Relaxed structures from a DFT study of these cases:
- a Si dangling bond (backed by two C and one N) with As in place of the Si near the interface of nitrided SiO2 on 4H-SiC(11-20)
- a Si dangling bond (backed by two C and one N) near the interface of nitrided SiO2 on 4H-SiC(11-20)

They can include metastable forms and reference structures, such as a clean host or a free molecule. Learned potentials proposed many of the starting structures, and made any amorphous part.

A periodic cell (AsC68H3N12O60Si106, charge -2), relaxed in r2SCAN:
250
Lattice="10.6618 0 0 0 10.0772 0 0.2082 1.0451 27.3764" pbc="T T T"
Si 2.618 0.186 0.635
C 2.819 2.067 0.56
Si 9.975 5.38 0.69
Si 6.199 7.823 0.728
C 6.293 9.691 0.715
Si 8.007 0.407 0.754
Si 6.251 2.851 0.773
N 0.92 4.766 0.781
Si 4.608 5.287 0.776
Si 0.922 7.847 0.788
N 7.839 2.144 0.928
N 6.227 4.608 0.92
N 4.631 7.044 0.914
N 9.99 7.144 0.906
N 0.995 9.6 0.876
C 8.942 4.661 2.129
Si 0.057 0.279 2.198
Si 5.361 0.267 2.21
Si 3.55 2.721 2.174
Si 8.944 2.752 2.189
C 3.582 4.63 2.206
Si 1.815 5.254 2.169
Si 7.177 5.273 2.208
C 1.875 7.149 2.232
C 7.199 7.164 2.168
Si 3.64 7.75 2.215
Si 8.971 7.801 2.185
C 3.619 9.642 2.152
C 8.945 9.681 2.166
C 5.332 2.145 2.255
C 10.595 2.053 2.324
Si 2.706 0.217 3.711
Si 8.066 0.26 3.729
C 2.682 2.112 3.739
Si 0.883 2.725 3.692
C 0.936 4.635 3.743
Si 9.83 5.271 3.713
Si 6.29 7.795 3.734
C 6.279 9.686 3.743
C 8.017 2.155 3.776
Si 6.251 2.76 3.767
C 6.277 4.656 3.772
Si 4.485 5.26 3.75
C 4.512 7.161 3.778
C 9.829 7.177 3.758
Si 0.96 7.79 3.755
C 0.943 9.665 3.761
Si 5.384 0.237 5.272
Si 0.06 0.25 5.273
C 0.05 2.138 5.325
C 5.359 2.13 5.308
Si 3.578 2.741 5.269
Si 8.937 2.751 5.282
C 3.597 4.632 5.296
C 8.937 4.647 5.279
Si 1.818 5.258 5.269
Si 7.162 5.276 5.286
C 1.838 7.157 5.302
C 7.172 7.173 5.287
Si 3.611 7.79 5.288
Si 8.949 7.8 5.278
C 3.608 9.678 5.281
C 8.943 9.688 5.285
C 2.706 2.128 6.841
C 8.04 2.134 6.844
Si 0.929 2.753 6.83
Si 6.262 2.755 6.82
C 0.938 4.642 6.835
C 6.269 4.645 6.837
Si 4.49 5.269 6.816
Si 9.827 5.274 6.808
C 4.5 7.167 6.839
C 9.832 7.17 6.831
Si 0.947 7.793 6.817
Si 6.276 7.796 6.809
C 0.941 9.681 6.841
C 6.274 9.683 6.824
Si 2.714 10.313 6.813
Si 8.053 10.319 6.812
Si 5.384 10.316 8.346
C 5.375 2.133 8.369
C 10.707 2.13 8.389
Si 3.598 2.754 8.362
Si 8.932 2.753 8.367
C 3.603 4.644 8.371
C 8.935 4.643 8.366
Si 1.826 5.274 8.354
Si 7.161 5.277 8.355
C 1.836 7.169 8.366
C 7.168 7.171 8.357
Si 3.611 7.795 8.361
Si 8.945 7.794 8.351
C 3.607 9.684 8.371
C 8.941 9.683 8.369
Si 10.718 10.314 8.369
C 2.707 2.132 9.927
C 8.037 2.132 9.923
Si 0.927 2.75 9.91
Si 6.261 2.759 9.89
C 0.936 4.64 9.907
C 6.27 4.648 9.907
Si 4.495 5.277 9.893
Si 9.821 5.271 9.894
C 4.508 7.174 9.912
C 9.837 7.167 9.897
Si 0.954 7.791 9.89
Si 6.285 7.797 9.881
C 0.945 9.68 9.935
C 6.276 9.685 9.889
Si 2.72 10.313 9.908
Si 8.054 10.315 9.896
C 5.378 2.145 11.433
C 3.616 4.654 11.443
Si 1.83 5.264 11.427
Si 7.148 5.282 11.434
C 1.847 7.172 11.425
C 7.177 7.179 11.422
Si 3.628 7.796 11.445
Si 8.964 7.796 11.423
Si 5.396 10.32 11.411
C 10.701 2.127 11.458
Si 8.916 2.743 11.463
Si 3.589 2.762 11.456
C 8.921 4.638 11.452
C 3.609 9.693 11.465
C 8.938 9.688 11.45
Si 10.716 10.306 11.476
C 2.662 2.141 13.05
Si 0.886 2.719 13.016
Si 6.247 2.768 12.981
C 0.928 4.624 12.985
C 6.262 4.659 13.024
Si 4.477 5.286 12.996
Si 9.841 5.28 12.955
C 4.553 7.169 13.018
C 9.887 7.168 12.964
Si 0.995 7.786 12.974
Si 6.318 7.795 12.972
C 6.291 9.69 12.957
Si 2.704 10.334 13.007
Si 8.069 10.295 13.01
C 8.015 2.123 13.05
C 0.95 9.674 13.089
N 10.572 2.005 14.34
N 5.221 2.142 14.267
N 3.489 4.624 14.321
N 2.013 7.105 14.25
N 7.32 7.138 14.282
Si 1.877 5.369 14.412
Si 8.935 7.815 14.436
N 9.008 9.577 14.358
Si 5.346 10.455 14.368
Si 8.986 2.763 14.539
Si 3.639 2.871 14.47
C 8.993 4.666 14.546
Si 7.238 5.379 14.463
Si 3.592 7.817 14.473
C 3.651 9.683 14.488
Si 10.597 10.329 14.567
H 3.142 10.036 15.395
O 6.352 10.122 15.581
O 0.911 5.155 15.736
H 8.408 2.277 15.813
O 6.465 4.935 15.818
O 9.637 7.108 15.754
Si 9.969 5.495 15.912
O 4.199 7.314 15.898
O 3.143 2.519 16.004
O 0.441 9.907 16.092
O 4.153 4.682 17.132
Si 5.736 5.048 17.235
Si 6.402 10.021 17.16
Si 3.332 3.321 17.416
O 9.512 5.04 17.4
Si 4.636 7.597 17.423
O 5.149 9.115 17.62
O 7.791 9.358 17.58
Si 0.532 10 17.723
O 6.403 1.416 17.774
O 5.828 6.562 17.783
O 0.369 1.473 18.127
O 1.899 3.59 18.082
O 6.401 3.998 18.26
O 1.969 9.488 18.27
O 3.397 7.353 18.43
O 4.215 2.504 18.514
O 10.087 9.161 18.578
Si 5.823 2.562 18.725
Si 0.944 2.68 19.024
Si 9.861 5.049 18.978
Si 8.529 9.292 19.011
O 0.397 6.114 19.251
Si 2.75 8.532 19.33
O 10.335 3.578 19.454
O 7.863 8.029 19.767
O 8.609 5.51 19.905
O 8.269 10.597 19.943
O 3.981 9.277 20.054
O 6.302 2.321 20.229
O 1.817 2.152 20.264
O 1.767 7.947 20.472
Si 0.627 6.835 20.694
Si 8.411 6.887 20.767
Si 7.212 1.205 20.979
O 9.876 7.463 21.192
Si 4.575 9.758 21.48
O 6.16 10.134 21.454
Si 2.378 1.853 21.747
O 3.754 1.021 21.794
O 0.987 5.725 21.803
O 7.45 6.648 22.025
O 8.063 1.97 22.118
O 1.199 1.015 22.479
O 4.317 8.573 22.538
O 2.741 3.186 22.57
O 9.711 4.09 22.626
O 7.027 4.237 22.902
Si 8.341 3.286 23.045
Si 0.205 5.154 23.116
Si 6.841 5.804 23.298
O 5.306 6.312 23.548
O 10.179 6.338 23.944
Si 4.94 7.885 23.87
O 1.334 4.607 24.093
O 6.393 8.534 24.074
Si 1.078 10.918 24.093
Si 2.461 3.463 24.164
O 1.947 9.644 24.522
O 10.19 10.806 24.461
O 8.577 2.809 24.572
O 7.704 5.984 24.655
O 1.744 2.141 24.781
O 3.835 3.73 24.944
O 8.9 8.255 25.004
O 7.605 10.525 24.951
Si 9.117 6.655 25.113
O 3.993 8.233 25.134
Si 8.912 1.359 25.213
Si 7.455 8.946 25.201
Si 2.846 9.194 25.799
Si 3.982 4.049 26.572
O 9.545 6.136 26.57
O 6.944 8.427 26.631
O 3.397 10.487 26.643
O 9.144 1.3 26.79
O 5.601 3.54 26.808
O 4.199 5.69 26.797
O 1.853 8.39 26.78
As 1.431 4.143 27.104
H 5.952 11.094 27.211

A periodic cell (AsC68H3N12O60Si106, charge +1, net moment 1 μB), relaxed in r2SCAN:
250
Lattice="10.6618 0 0 0 10.0772 0 0.2082 1.0451 27.3764" pbc="T T T"
As 0.881 2.836 0.47
Si 2.652 0.146 0.589
C 2.774 2.113 0.553
Si 8.023 0.405 0.715
Si 9.928 5.406 0.672
Si 6.203 7.821 0.701
C 6.309 9.696 0.693
Si 6.278 2.862 0.773
N 0.876 4.687 0.847
Si 4.596 5.295 0.767
Si 0.938 7.84 0.759
N 1.013 9.609 0.845
N 7.86 2.158 0.907
N 6.217 4.612 0.893
N 4.628 7.042 0.904
N 10.007 7.148 0.894
C 0.032 2.122 2.14
C 8.935 4.675 2.122
C 7.206 7.178 2.15
C 3.627 9.662 2.127
Si 0.076 0.224 2.166
Si 5.384 0.267 2.191
C 5.353 2.152 2.235
Si 3.595 2.761 2.21
Si 8.896 2.79 2.178
C 3.59 4.649 2.213
Si 1.836 5.285 2.205
Si 7.164 5.294 2.195
C 1.879 7.162 2.215
Si 3.653 7.756 2.204
Si 8.978 7.806 2.179
C 8.963 9.705 2.153
Si 2.725 0.223 3.705
Si 8.072 0.252 3.731
C 2.7 2.123 3.718
C 8.066 2.157 3.749
Si 0.939 2.771 3.725
C 0.938 4.652 3.738
Si 9.821 5.292 3.724
C 9.833 7.191 3.745
Si 6.302 7.805 3.729
C 0.944 9.693 3.736
C 6.29 9.698 3.723
Si 6.272 2.777 3.762
C 6.288 4.668 3.756
Si 4.501 5.284 3.761
C 4.52 7.182 3.763
Si 0.96 7.798 3.751
Si 0.061 0.245 5.278
Si 5.397 0.246 5.268
C 0.051 2.14 5.263
C 5.384 2.141 5.283
Si 3.606 2.761 5.278
Si 8.938 2.773 5.29
C 3.606 4.648 5.284
C 8.942 4.66 5.27
Si 1.832 5.285 5.286
Si 7.166 5.293 5.29
C 1.844 7.179 5.284
C 7.177 7.186 5.272
Si 3.624 7.804 5.288
Si 8.952 7.807 5.284
C 3.616 9.693 5.26
C 8.947 9.696 5.273
C 2.717 2.14 6.814
C 8.05 2.145 6.824
Si 0.945 2.769 6.817
Si 6.272 2.771 6.824
C 0.942 4.654 6.816
C 6.275 4.658 6.822
Si 4.499 5.287 6.827
Si 9.829 5.291 6.818
C 4.505 7.182 6.825
C 9.837 7.183 6.818
Si 0.951 7.805 6.82
Si 6.283 7.808 6.812
C 0.949 9.694 6.822
C 6.278 9.696 6.808
Si 2.724 10.324 6.812
Si 8.057 10.327 6.816
C 5.381 2.145 8.35
C 7.171 7.184 8.344
Si 5.389 10.328 8.348
C 10.713 2.141 8.351
Si 3.605 2.768 8.367
Si 8.936 2.768 8.369
C 3.606 4.656 8.357
C 8.939 4.656 8.354
Si 1.831 5.289 8.362
Si 7.164 5.292 8.362
C 1.84 7.182 8.35
Si 3.616 7.808 8.364
Si 8.948 7.806 8.356
C 3.611 9.697 8.355
C 8.944 9.695 8.354
Si 10.72 10.325 8.369
C 2.712 2.143 9.908
C 8.043 2.144 9.906
Si 0.933 2.764 9.904
Si 6.265 2.772 9.892
C 0.937 4.651 9.891
C 6.273 4.66 9.893
Si 4.498 5.291 9.899
Si 9.821 5.285 9.902
C 4.51 7.187 9.9
C 9.839 7.179 9.886
Si 0.956 7.804 9.891
Si 6.287 7.81 9.885
C 0.947 9.693 9.917
C 6.279 9.698 9.876
Si 2.724 10.325 9.908
Si 8.057 10.327 9.899
C 10.704 2.138 11.437
C 5.381 2.156 11.419
C 8.923 4.649 11.443
C 3.616 4.665 11.43
Si 1.831 5.278 11.431
Si 7.149 5.296 11.439
C 1.848 7.183 11.411
C 7.177 7.191 11.412
Si 3.63 7.808 11.449
Si 8.965 7.809 11.426
C 8.94 9.7 11.438
Si 5.399 10.332 11.413
Si 3.592 2.773 11.459
Si 8.919 2.755 11.465
C 3.611 9.705 11.452
Si 10.718 10.317 11.476
C 6.292 9.701 12.949
C 8.019 2.135 13.039
C 2.666 2.153 13.036
Si 0.89 2.73 13.013
Si 6.25 2.78 12.982
C 0.93 4.634 12.972
C 6.264 4.67 13.012
Si 4.48 5.3 12.999
Si 9.841 5.293 12.961
C 4.551 7.182 13.011
C 9.887 7.179 12.955
Si 0.994 7.798 12.973
Si 6.318 7.807 12.976
Si 2.706 10.345 13.006
Si 8.07 10.307 13.012
C 0.95 9.686 13.073
N 2.013 7.114 14.234
N 10.573 2.012 14.321
N 5.223 2.15 14.253
N 3.489 4.633 14.307
N 7.322 7.146 14.271
N 9.01 9.587 14.345
Si 1.879 5.38 14.413
Si 8.935 7.826 14.44
Si 5.348 10.463 14.375
Si 8.99 2.774 14.541
Si 3.643 2.881 14.474
C 8.996 4.677 14.544
Si 7.239 5.387 14.467
Si 3.588 7.83 14.482
C 3.65 9.695 14.481
Si 10.6 10.336 14.567
H 3.14 10.05 15.388
O 6.354 10.121 15.579
O 0.915 5.16 15.726
O 9.644 7.117 15.746
H 8.408 2.276 15.805
O 6.453 4.93 15.801
Si 9.976 5.506 15.921
O 4.183 7.319 15.901
O 3.142 2.525 15.996
O 0.447 9.896 16.075
O 4.152 4.682 17.124
Si 5.736 5.049 17.23
Si 6.397 10.015 17.164
Si 3.334 3.321 17.419
O 9.534 5.056 17.409
Si 4.638 7.595 17.428
O 5.133 9.121 17.615
O 7.774 9.328 17.585
Si 0.534 9.969 17.713
O 6.415 1.411 17.773
O 5.842 6.566 17.761
O 0.385 1.443 18.113
O 1.897 3.576 18.081
O 6.408 3.998 18.247
O 1.96 9.437 18.262
O 4.222 2.502 18.509
O 3.424 7.332 18.458
O 10.083 9.138 18.563
Si 5.832 2.564 18.715
Si 0.938 2.656 19.007
Si 9.87 5.017 18.991
Si 8.529 9.275 19.006
O 0.433 6.036 19.316
Si 2.746 8.507 19.337
O 10.315 3.53 19.443
O 7.893 8.017 19.794
O 8.615 5.483 19.912
O 8.269 10.583 19.937
O 3.946 9.311 20.058
O 6.31 2.327 20.224
O 1.808 2.141 20.266
O 1.787 7.908 20.498
Si 0.664 6.782 20.739
Si 8.436 6.86 20.769
Si 7.211 1.199 20.958
O 9.904 7.392 21.236
Si 4.564 9.776 21.47
O 6.149 10.144 21.456
Si 2.35 1.825 21.737
O 3.744 1.034 21.843
O 1.049 5.707 21.899
O 7.469 6.626 22.036
O 8.064 1.951 22.119
O 1.175 0.971 22.471
O 4.307 8.581 22.533
O 2.641 3.163 22.614
O 9.695 4.107 22.64
O 7.012 4.211 22.936
Si 8.336 3.27 23.026
Si 0.191 5.149 23.156
Si 6.845 5.787 23.284
O 5.31 6.298 23.555
Si 4.948 7.876 23.829
O 10.187 6.357 23.973
O 6.398 8.533 24.055
Si 1.031 10.839 24.064
Si 2.317 3.386 24.178
O 1.208 4.54 24.253
O 10.147 10.707 24.447
O 1.922 9.584 24.517
O 8.597 2.785 24.562
O 7.69 5.977 24.668
O 1.657 2.056 24.825
O 7.57 10.521 25.034
O 3.611 3.741 25.073
Si 9.098 6.652 25.102
O 4.018 8.205 25.133
O 8.894 8.253 25.052
Si 8.906 1.333 25.187
Si 7.439 8.93 25.192
Si 2.861 9.157 25.754
Si 4.08 3.999 26.585
O 9.537 6.114 26.576
O 6.913 8.392 26.621
O 3.409 10.473 26.613
O 9.19 1.338 26.779
O 5.621 3.478 26.815
O 4.117 5.62 26.84
O 1.893 8.364 26.788
H 5.981 11.085 27.176

A periodic cell (AsC68H3N12O60Si106, charge +2), relaxed in r2SCAN:
250
Lattice="10.6618 0 0 0 10.0772 0 0.2082 1.0451 27.3764" pbc="T T T"
As 0.895 2.833 0.48
Si 2.655 0.14 0.583
C 2.779 2.108 0.554
Si 8.028 0.401 0.709
Si 9.928 5.402 0.67
Si 6.207 7.817 0.697
C 6.312 9.693 0.693
Si 6.285 2.861 0.77
Si 4.6 5.293 0.765
Si 0.942 7.833 0.756
N 1.017 9.604 0.85
N 7.865 2.155 0.913
N 6.22 4.609 0.898
N 0.877 4.678 0.856
N 4.632 7.039 0.909
N 10.011 7.142 0.899
C 0.037 2.118 2.142
C 8.938 4.672 2.127
C 3.63 9.66 2.13
Si 0.076 0.22 2.161
Si 5.387 0.265 2.186
C 5.357 2.149 2.237
Si 3.601 2.761 2.212
Si 8.899 2.788 2.179
C 3.594 4.646 2.218
Si 1.842 5.285 2.206
Si 7.168 5.293 2.195
C 1.882 7.16 2.219
C 7.208 7.176 2.152
Si 3.656 7.753 2.202
Si 8.981 7.802 2.177
C 8.965 9.701 2.154
Si 2.728 0.221 3.701
Si 8.073 0.25 3.727
C 2.704 2.12 3.721
Si 0.944 2.772 3.728
C 0.94 4.65 3.741
Si 9.822 5.291 3.725
C 9.835 7.189 3.748
Si 0.963 7.795 3.749
Si 6.304 7.803 3.726
C 0.946 9.691 3.74
C 6.292 9.696 3.725
C 8.068 2.154 3.753
Si 6.275 2.777 3.763
C 6.29 4.666 3.759
Si 4.504 5.284 3.762
C 4.523 7.181 3.767
Si 0.06 0.244 5.275
Si 5.399 0.245 5.264
C 0.051 2.138 5.266
C 5.385 2.139 5.285
Si 3.608 2.762 5.28
Si 8.937 2.774 5.293
C 3.607 4.647 5.288
C 8.943 4.659 5.274
Si 1.833 5.287 5.288
Si 7.166 5.293 5.291
C 1.846 7.178 5.288
C 7.178 7.185 5.275
Si 3.625 7.804 5.286
Si 8.953 7.806 5.283
C 3.617 9.692 5.264
C 8.947 9.695 5.276
C 2.716 2.139 6.817
C 8.049 2.144 6.828
Si 0.943 2.771 6.821
Si 6.269 2.772 6.827
C 0.941 4.654 6.819
C 6.274 4.658 6.824
Si 4.497 5.289 6.831
Si 9.825 5.292 6.822
C 4.505 7.181 6.83
C 9.836 7.183 6.822
Si 0.951 7.805 6.82
Si 6.283 7.808 6.81
C 0.947 9.694 6.826
C 6.277 9.695 6.81
Si 2.723 10.324 6.81
Si 8.056 10.327 6.814
C 7.168 7.185 8.348
Si 5.387 10.329 8.347
C 5.377 2.145 8.352
C 10.71 2.142 8.354
Si 3.6 2.771 8.372
Si 8.929 2.771 8.375
C 3.602 4.656 8.36
C 8.936 4.657 8.359
Si 1.825 5.292 8.368
Si 7.158 5.295 8.366
C 1.837 7.183 8.356
Si 3.615 7.809 8.364
Si 8.947 7.808 8.357
C 3.607 9.698 8.359
C 8.94 9.696 8.358
Si 10.718 10.326 8.369
C 2.706 2.145 9.912
C 8.038 2.146 9.912
Si 0.925 2.767 9.913
Si 6.257 2.775 9.899
C 0.931 4.653 9.895
C 6.268 4.662 9.897
Si 4.49 5.295 9.908
Si 9.812 5.288 9.911
C 4.504 7.188 9.906
C 9.833 7.181 9.892
Si 0.952 7.807 9.896
Si 6.285 7.813 9.888
C 0.941 9.695 9.923
C 6.272 9.7 9.88
Si 2.72 10.327 9.911
Si 8.054 10.329 9.903
C 10.696 2.14 11.443
C 5.373 2.158 11.423
C 3.607 4.666 11.435
C 8.916 4.651 11.45
Si 1.819 5.282 11.443
Si 7.139 5.299 11.45
C 1.84 7.185 11.418
C 7.17 7.193 11.417
Si 8.96 7.812 11.434
C 8.933 9.703 11.443
Si 5.395 10.334 11.419
Si 3.581 2.776 11.47
Si 8.908 2.758 11.476
Si 3.625 7.811 11.456
C 3.602 9.707 11.458
Si 10.713 10.32 11.484
C 8.01 2.137 13.046
C 2.658 2.156 13.042
Si 0.879 2.734 13.027
Si 6.24 2.783 12.992
C 0.921 4.636 12.98
C 6.255 4.672 13.016
Si 4.47 5.305 13.011
Si 9.829 5.297 12.977
C 4.542 7.185 13.016
C 9.878 7.182 12.962
Si 0.986 7.803 12.984
Si 6.311 7.81 12.985
C 6.284 9.704 12.953
Si 2.699 10.348 13.016
Si 8.063 10.31 13.022
C 0.941 9.691 13.08
N 2.005 7.118 14.24
N 10.562 2.016 14.328
N 5.212 2.151 14.257
N 3.474 4.635 14.31
N 7.315 7.148 14.276
N 9.005 9.59 14.349
Si 1.867 5.387 14.429
Si 5.343 10.464 14.388
Si 3.633 2.882 14.492
Si 7.228 5.389 14.481
Si 3.581 7.833 14.495
Si 8.926 7.829 14.455
C 3.642 9.699 14.489
Si 8.979 2.778 14.557
C 8.986 4.68 14.554
Si 10.594 10.339 14.584
H 3.135 10.052 15.399
O 6.356 10.121 15.581
O 0.903 5.162 15.733
H 8.395 2.275 15.817
O 6.435 4.926 15.803
O 9.636 7.12 15.754
Si 9.964 5.508 15.94
O 4.181 7.314 15.902
O 3.133 2.525 16.006
O 0.445 9.893 16.079
O 4.144 4.679 17.124
Si 5.726 5.045 17.241
Si 6.393 10.014 17.172
Si 3.325 3.32 17.436
O 9.519 5.053 17.419
Si 4.633 7.593 17.435
O 5.124 9.121 17.606
O 7.769 9.325 17.588
Si 0.532 9.966 17.725
O 6.404 1.414 17.77
O 5.838 6.565 17.761
O 0.38 1.441 18.11
O 1.885 3.575 18.086
O 6.403 3.995 18.251
O 1.959 9.434 18.265
O 4.216 2.502 18.52
O 3.414 7.327 18.454
O 10.078 9.13 18.562
Si 5.827 2.56 18.725
Si 0.928 2.651 19.014
Si 9.858 5.011 19.005
Si 8.526 9.269 19.013
O 0.424 6.029 19.32
Si 2.742 8.5 19.342
O 10.302 3.521 19.446
O 7.889 8.01 19.797
O 8.603 5.478 19.922
O 8.268 10.58 19.938
O 3.951 9.295 20.058
O 6.31 2.32 20.229
O 1.802 2.135 20.267
O 1.781 7.902 20.499
Si 0.66 6.776 20.744
Si 8.43 6.857 20.777
Si 7.211 1.191 20.964
O 9.9 7.387 21.242
Si 4.565 9.767 21.47
O 6.15 10.134 21.457
Si 2.35 1.817 21.735
O 3.744 1.026 21.834
O 1.048 5.7 21.901
O 7.465 6.625 22.045
O 8.064 1.942 22.126
O 1.177 0.962 22.473
O 4.305 8.577 22.539
O 2.643 3.154 22.613
O 9.698 4.097 22.644
O 7.014 4.204 22.94
Si 8.337 3.262 23.029
Si 0.193 5.139 23.158
Si 6.843 5.779 23.289
O 5.309 6.29 23.564
Si 4.951 7.869 23.829
O 10.19 6.346 23.978
O 6.4 8.528 24.058
Si 1.032 10.832 24.064
Si 2.319 3.376 24.176
O 1.212 4.531 24.258
O 1.921 9.575 24.522
O 10.149 10.698 24.451
O 8.596 2.779 24.567
O 7.688 5.969 24.676
O 1.661 2.046 24.829
O 3.614 3.731 25.074
Si 9.098 6.643 25.101
O 4.024 8.197 25.139
O 8.899 8.244 25.06
O 7.574 10.514 25.05
Si 8.91 1.328 25.186
Si 7.443 8.921 25.191
Si 2.865 9.148 25.75
Si 4.088 3.995 26.577
O 9.537 6.104 26.581
O 6.917 8.382 26.624
O 3.412 10.464 26.617
O 9.199 1.337 26.782
O 5.627 3.473 26.818
O 4.118 5.614 26.845
O 1.901 8.356 26.794
H 5.987 11.08 27.173
